Simulation summary

Compound & Space group & Theory & Result \\
\hline
Sr2Ru5B4 & Fmmm & r2SCAN & Ru 4d PDOS per atom integrated over occupied states 7.3; barycentre of the filled part of the Ru 4d band referenced to the Fermi energy -2.45 eV; B 2p PDOS per atom integrated over occupied states 2.4; barycentre of the filled part of the B 2p band referenced to the Fermi energy -3.38 eV \\
Sn$_{2}$VI$_{6}$ & C2/m & r2SCAN+U+rVV10 & Sn 5s PDOS per atom integrated over occupied states 2.0; normalized first moment of the occupied Sn 5s projected density of states about the VBM -5.90 eV; Sn 5p PDOS per atom integrated over occupied states 1.7; V 3d PDOS per atom integrated over occupied states 3.7; normalized first moment of the occupied V 3d projected density of states about the VBM -1.51 eV; I 5p PDOS per atom integrated over occupied states 5.3 \\
Mg$_{2}$Ni$_{4}$C & I4$_{1}$/amd & r2SCAN & Ni 3d PDOS per atom integrated over occupied states 8.9; barycentre of the filled part of the Ni 3d band referenced to the Fermi energy -2.07 eV; C 2p PDOS per atom integrated over occupied states 3.6; barycentre of the filled part of the C 2p band referenced to the Fermi energy -5.85 eV \\
YAu$_{4}$Al$_{8}$Si & I4/mmm & r2SCAN & Y 4d PDOS per atom integrated over occupied states 2.1; barycentre of the filled part of the Y 4d band referenced to the Fermi energy -2.77 eV; Au 5d PDOS per atom integrated over occupied states 9.5; barycentre of the filled part of the Au 5d band referenced to the Fermi energy -6.43 eV; Al 3p PDOS per atom integrated over occupied states 2.2; barycentre of the filled part of the Al 3p band referenced to the Fermi energy -4.05 eV \\
Ba$_{2}$SrZn$_{2}$Ga$_{2}$ & R-3m & r2SCAN+rVV10 & Ga 4p PDOS per atom integrated over occupied states 3.5; barycentre of the filled part of the Ga 4p band referenced to the Fermi energy -1.53 eV \\
TaIr$_{3}$Ga$_{2}$ & P4/mmm & r2SCAN & Ga 4p PDOS per atom integrated over occupied states 2.2; barycentre of the filled part of the Ga 4p band referenced to the Fermi energy -5.28 eV \\
GdZnTl & P6$_{3}$/mmc & r2SCAN & Tl 6s PDOS per atom integrated over occupied states 1.4; barycentre of the filled part of the Tl 6s band referenced to the Fermi energy -7.35 eV; Tl 6p PDOS per atom integrated over occupied states 2.8; barycentre of the filled part of the Tl 6p band referenced to the Fermi energy -2.24 eV \\
KTlAl$_{2}$Cl$_{8}$ & R-3 & r2SCAN+rVV10 & Cl 3p PDOS per atom integrated over occupied states 5.5; normalized first moment of the occupied Cl 3p projected density of states about the VBM -1.22 eV \\
Ca$_{5}$Pt$_{2}$ & C2/c & r2SCAN & Pt 5d PDOS per atom integrated over occupied states 9.6; barycentre of the filled part of the Pt 5d band referenced to the Fermi energy -3.12 eV \\
EuNiIn$_{2}$ & Cmcm & r2SCAN & In 5s PDOS per atom integrated over occupied states 1.1; barycentre of the filled part of the In 5s band referenced to the Fermi energy -5.85 eV; In 5p PDOS per atom integrated over occupied states 2.1; barycentre of the filled part of the In 5p band referenced to the Fermi energy -2.70 eV \\
Mn$_{2}$CoIn & Imm2 & r2SCAN & In 5p PDOS per atom integrated over occupied states 2.9; barycentre of the filled part of the In 5p band referenced to the Fermi energy -3.48 eV \\
Zn$_{3}$Al$_{12}$Ge & P4/mmm & r2SCAN & Ge 4p PDOS per atom integrated over occupied states 2.7; barycentre of the filled part of the Ge 4p band referenced to the Fermi energy -4.31 eV \\
Rb$_{2}$PoI$_{6}$ & I4/m & r2SCAN+rVV10 & Rb 4p PDOS per atom integrated over occupied states 6.0; normalized first moment of the occupied Rb 4p projected density of states about the VBM -10.02 eV; Po 6p PDOS per atom integrated over occupied states 3.1; I 5p PDOS per atom integrated over occupied states 5.4; normalized first moment of the occupied I 5p projected density of states about the VBM -1.13 eV \\
Na3TcCl7 & Cm & r2SCAN+rVV10 & Tc 4d PDOS per atom integrated over occupied states 5.1; normalized first moment of the occupied Tc 4d projected density of states about the VBM -2.81 eV; Cl 3p PDOS per atom integrated over occupied states 5.5; normalized first moment of the occupied Cl 3p projected density of states about the VBM -1.82 eV \\
ZrMn2Al10 & Cmcm & r2SCAN & Zr 4d PDOS per atom integrated over occupied states 3.1; barycentre of the filled part of the Zr 4d band referenced to the Fermi energy -2.18 eV; Mn 3d PDOS per atom integrated over occupied states 6.1; barycentre of the filled part of the Mn 3d band referenced to the Fermi energy -2.09 eV; Al 3p PDOS per atom integrated over occupied states 2.2; barycentre of the filled part of the Al 3p band referenced to the Fermi energy -4.12 eV \\
C$_{6}$H$_{10}$HgO$_{2}$ & P2$_{1}$/c & r2SCAN+rVV10 & O 2p PDOS per atom integrated over occupied states 4.7; normalized first moment of the occupied O 2p projected density of states about the VBM -3.32 eV \\